Simulation summary

Q: What does r2SCAN+SOC give for Ag5BiTe6 (C2/m)?
A: The D(E) averaged from about 0.4 eV below to about 0.4 eV above E_F is 0.509 states/eV per atom.

Q: What does r2SCAN+SOC give for YCu2Ga2 (P4/nmm)?
A: The D(E) averaged from about 0.4 eV below to about 0.4 eV above E_F is 0.432 states/eV per atom.

Task: estimate the r²SCAN result for Re substituting for Mo in WMoRh2Co4 (Amm2) (1 in 4).
Answer: D(E) averaged from about 0.4 eV below to about 0.4 eV above E_F 0.633 states/eV per atom, spin polarisation near the Fermi level -1.91 %, total spin magnetic moment of the cell 15.4 μB and highest spin magnetic moment among all atomic sites 1.293 μB

Task: estimate the AM05 result for neutral hydrogen in an interstitial position in monoclinic Ba₂GePt₆Sn (C2/m) (30-atom supercell).
Answer: D(E) averaged from about 0.4 eV below to about 0.4 eV above E_F 0.350 states/eV per atom

Q: What does HSE give for monoclinic HfO₈Ta₂Ti (Cm) (remark: doubtful: the average over energy may be far from the value at the Fermi level itself, and can even change the other way)?
A: The D(E) averaged from about 0.4 eV below to about 0.4 eV above E_F is 0.115 states/eV per atom.

Q: What does HSEsol give for titanium at the tantalum position in orthorhombic Nb₂Ru₅Ta (Pbam) (substitution level 1/4)?
A: The D(E) averaged from about 0.4 eV below to about 0.4 eV above E_F is 0.345 states/eV per atom.

Q: What does MS-B86bl give for trigonal Al₂NbO₉Sr₃ (P3̄m1)?
A: The D(E) averaged from about 0.4 eV below to about 0.4 eV above E_F is 0.340 states/eV per atom.

Task: estimate the GGA-PBEsol result for Hf substituting for W in W2Fe3Si (P63/mmc) (25% Hf).
Answer: D(E) averaged from about 0.4 eV below to about 0.4 eV above E_F 1.053 states/eV per atom, spin polarisation near the Fermi level -22.77 %, total spin magnetic moment of the cell 7.968 μB and highest spin magnetic moment among all atomic sites 1.448 μB

Q: What does LDA give for silicon at the carbon position (site 1 of 4) in rhombohedral C₇Ta₅Ti₂ (R3̄m) (4.76% Si doping)?
A: The D(E) averaged from about 0.4 eV below to about 0.4 eV above E_F is 0.310 states/eV per atom.

Task: estimate the r2SCAN+SOC result for a neutral germanium-site vacancy in rhombohedral Ga₃GeNi₄ (R3) (32-atom supercell).
Answer: D(E) averaged from about 0.4 eV below to about 0.4 eV above E_F 0.397 states/eV per atom

Q: What does r2SCAN+rVV10 give for manganese at the cobalt position in tetragonal Al₅Co₂Hf (I4/mmm) (substitution level 1/8)?
A: The D(E) averaged from about 0.4 eV below to about 0.4 eV above E_F is 0.361 states/eV per atom, the spin polarisation near the Fermi level is 1.39 %, the total spin magnetic moment of the cell is 6.195 μB and the highest spin magnetic moment among all atomic sites is 3.318 μB.

Task: estimate the r2SCAN+rVV10 result for a neutral iridium antisite on the iron site in tetragonal Fe₂Ir₉Rh (P4/mmm) (48-atom supercell).
Answer: D(E) averaged from about 0.4 eV below to about 0.4 eV above E_F 0.907 states/eV per atom, spin polarisation near the Fermi level 9.19 %, total spin magnetic moment of the cell 21.98 μB and highest spin magnetic moment among all atomic sites 3.257 μB

Q: What does GGA-PBEsol give for AuInSb (F-43m)?
A: The D(E) averaged from about 0.4 eV below to about 0.4 eV above E_F is 0.518 states/eV per atom.

Q: What does r²SCAN give for a neutral vanadium-site vacancy (site 1 of 4) in cubic RuV₁₅ (Pm3̄m) (32-atom supercell)?
A: The D(E) averaged from about 0.4 eV below to about 0.4 eV above E_F is 1.301 states/eV per atom.

Task: estimate the GGA-PBEsol result for silver at the cobalt position (next to 1 Co, 2 Fe, 7 Ni and 2 Pd) in monoclinic Co₃Fe₃Ni₉Pd (Pm) (substitution level 1/6).
Answer: D(E) averaged from about 0.4 eV below to about 0.4 eV above E_F 1.018 states/eV per atom, spin polarisation near the Fermi level -54.49 %, total spin magnetic moment of the cell 36.24 μB and highest spin magnetic moment among all atomic sites 2.781 μB

Task: estimate the LDA result for phosphorus at the tellurium position in orthorhombic ScSeTe (Cmcm) (25% P doping).
Answer: D(E) averaged from about 0.4 eV below to about 0.4 eV above E_F 0.243 states/eV per atom

Q: What does HSE give for a neutral magnesium-site vacancy in orthorhombic Ir₂MgSn₂ (Pmmn) (30-atom supercell)?
A: The D(E) averaged from about 0.4 eV below to about 0.4 eV above E_F is 0.338 states/eV per atom.

Q: What does BLYP give for lead at the aluminum position in cubic AlCuNiZr (F4̄3m) (substitution level 1/8)?
A: The D(E) averaged from about 0.4 eV below to about 0.4 eV above E_F is 0.424 states/eV per atom.

Q: What does vdW-DF3-opt2 give for monoclinic MoS₂Te₂W (P2₁/m)?
A: The D(E) averaged from about 0.4 eV below to about 0.4 eV above E_F is 0.327 states/eV per atom.

Q: What does r2SCAN+rVV10+SOC give for Bi substituting for Te (site 1 of 2) in Y4SiGeTe2 (P2/m) (1 in 8)?
A: The D(E) averaged from about 0.4 eV below to about 0.4 eV above E_F is 0.265 states/eV per atom.

Task: estimate the LDA result for a neutral calcium-site vacancy (13-fold site) in monoclinic Ca₃Cu₄Si₂ (C2/m) (27-atom supercell).
Answer: D(E) averaged from about 0.4 eV below to about 0.4 eV above E_F 0.467 states/eV per atom

Q: What does r²SCAN give for SrPdZnGa (R3m)?
A: The D(E) averaged from about 0.4 eV below to about 0.4 eV above E_F is 0.422 states/eV per atom.

Q: What does HSE03 give for a neutral Ir interstitial in IrAl5 (I4/mcm) (48-atom cell)?
A: The D(E) averaged from about 0.4 eV below to about 0.4 eV above E_F is 0.233 states/eV per atom.

Task: estimate the GGA-PBEsol result for cubic In₇Ni₃ (Im3̄m).
Answer: D(E) averaged from about 0.4 eV below to about 0.4 eV above E_F 0.290 states/eV per atom

Q: What does GGA-PBEsol give for Sc substituting for Zr in Zr2AgS4 (I41/amd) (1 in 8)?
A: The D(E) averaged from about 0.4 eV below to about 0.4 eV above E_F is 0.348 states/eV per atom.

Q: What does r²SCAN give for titanium at the hafnium position in orthorhombic HfNiRuZn (Pmmm) (12.5% Ti doping)?
A: The D(E) averaged from about 0.4 eV below to about 0.4 eV above E_F is 0.258 states/eV per atom.

Q: What does TM give for a neutral tellurium-site vacancy (next to 2 V and 1 Zr) in a sheet of Te₆VZr₂ (27-atom supercell)?
A: The D(E) averaged from about 0.4 eV below to about 0.4 eV above E_F is 0.472 states/eV per atom, the spin polarisation near the Fermi level is 32.82 % and the highest spin magnetic moment among all atomic sites is 1.656 μB.

Q: What does r²SCAN give for a neutral Sr-on-Bi antisite in Sr6PtBi2 (P-62m) (27-atom cell)?
A: The D(E) averaged from about 0.4 eV below to about 0.4 eV above E_F is 0.642 states/eV per atom.

Task: estimate the HSE result for antimony at the zirconium position in rock-salt zirconium(III) nitride (substitution level 1/16).
Answer: D(E) averaged from about 0.4 eV below to about 0.4 eV above E_F 0.264 states/eV per atom

Task: estimate the GGA-PBEsol result for phosphorus at the selenium position (6-fold site) in hexagonal Nb₃Se₄ (P6₃/m) (substitution level 1/24).
Answer: D(E) averaged from about 0.4 eV below to about 0.4 eV above E_F 0.421 states/eV per atom

Task: estimate the SG4 result for hexagonal BiCaCu (P6₃mc).
Answer: D(E) averaged from about 0.4 eV below to about 0.4 eV above E_F 0.111 states/eV per atom

Q: What does GGA-PBEsol give for B substituting for C (site 1 of 2) in Hf8C3N4 (C2/m) (1 in 6)?
A: The D(E) averaged from about 0.4 eV below to about 0.4 eV above E_F is 0.229 states/eV per atom.